Calculated properties

Crystal	Space group	Case	experimental value	Method	Remark	Result
ordered Mg0.4Zn0.6Se0.2S0.2Te0.6	C2221	-	-	PBEsol	-	calculated Eg^dir 1.548 eV
TiRuAl2	F-43m	+2.25% biaxial strain in the (111) plane, other dimensions held	-	ωB97X	-	calculated Eg^dir 4.395 eV
Al4CO4	Cmc21	-0.5% uniaxial strain along [100]	-	r²SCAN	-	calculated Eg^dir 4.521 eV
TlF	P63/mmc	-	-	M05-2X	-	calculated Eg^dir 6.269 eV
Al6GaP4As3	R3m	-	-	HSE06	-	calculated Eg^dir 2.621 eV
BaIn2B2O7	Cmcm	-	-	HSEsol	-	calculated Eg^dir 4.634 eV
MgAu2F12	P-4m2	-	-	GLLB-SC	-	calculated Eg^dir 2.858 eV
Al3GaBP5	Cm	-1% [001] uniaxial strain	-	PBEsol	-	calculated Eg^dir 0.899 eV
Ba2ZnBi2	Ibam	-	-	PBEsol+D3	-	calculated Eg^dir 0.464 eV
SnSi2O6	C222	+2.4% biaxial strain parallel to (001)	-	HSE06@PBE	-	calculated Eg^dir 5.201 eV
ordered Si0.5Ge0.5	P-6m2	-1.5% biaxial strain parallel to (10-10)	-	HSE06	-	calculated Eg^dir 1.328 eV; strain-induced change in total energy 6.480 meV/atom; average of the two in-plane principal stresses (tension taken as positive) -3.184 GPa
PN2Cl5	P1	at 1.5 GPa	-	r2SCAN+D3(BJ)	-	calculated Eg^dir 3.242 eV
ordered Ba0.5Ca0.5HfO3	Fm-3m	same cell size and shape as BaSrHf2O6	-	DD-PBE0	-	calculated Eg^dir 5.782 eV
C4H8N2O4	C2/m	+1.2% shear deformation between [100] and [010]	-	HSE06+D3	-	calculated Eg^dir 4.583 eV; strain-induced change in total energy 0.044 meV/atom; shearing stress 0.136 GPa
TiGeO4	I41/amd	-	-	HSE06	-	calculated Eg^dir 4.503 eV; orientationally averaged effective hole mass (harmonic average) 1.327 m0
coloradoite (HgTe)	-	-1% biaxial strain parallel to (110)	unstrained HgTe (zincblende, F-43m): band gap 0.0 eV (298 K, zero-gap, direct)	B1WC	doubtful: the k-mesh, or the interpolation on it, may be too coarse	calculated Eg^dir 0.338 eV
Sn4Ge10SiC	P1	-	-	HSE06	-	calculated Eg^dir 0.205 eV
C3H5NS2	P-1	-	-	HSE06+D3	-	calculated Eg^dir 4.023 eV; orientationally averaged effective hole mass (harmonic average) 1.354 m0
In5AlP4Sb2	Cm	+1% [010] uniaxial strain	-	HSE06	-	calculated Eg^dir 0.490 eV
La2Hf2O5Se2	I4/mmm	-	-	HSE06	-	calculated Eg^dir 2.818 eV
PbZn2SeTe2	P3m1	-	-	mBJ	-	calculated Eg^dir 1.916 eV
Al6NP4As	P3m1	-	-	WC	-	calculated Eg^dir 0.268 eV
CI2Se4	Pna21	at 2 GPa	-	HSE06+D3	-	calculated Eg^dir 2.256 eV; orientationally averaged effective hole mass (harmonic average) 1.469 m0
Ge2H12B2N2	P21/c	at 2 GPa	-	GW (G₀W₀@PBEsol)	-	calculated Eg^dir 5.574 eV